Computed values

- Ni3AgSn2Sb in Cm: GAM computed bandgap 0.00 eV
- Ti3TaSn2 in P-3m1: DFT (r2SCAN) computed bandgap 0.00 eV
- Ga2PtIrBa in P4/nmm, (100)-oriented surface, 10.9 Å slab: DFT (PBEsol) computed bandgap 0.00 eV
- V2TiN in P4/nmm, (100)-oriented surface, 4.5 Å slab: DFT (r2SCAN) computed bandgap 0.00 eV
- WNbHf2C4 in C2/m: hybrid DFT (HSE06) computed bandgap 0.00 eV
- PdRu6Nb5 in Immm, (001)-oriented surface, 12.7 Å slab: DFT (r2SCAN) computed bandgap 0.00 eV
- Pt8Ge in I4/mmm, (110) surface, 11.7 Å film: r2SCAN+SOC computed bandgap 0.00 eV
- Ir2S3 in Pbcn: hybrid DFT (HSE06) computed bandgap 1.78 eV